IrGa (P213) by r²SCAN => Fermi-level DOS including spin-orbit effects 0.44 per eV per atom
monoclinic BiAg2Pd8 (No. 12) by r²SCAN => Fermi-level DOS including spin-orbit effects 0.46 per eV per atom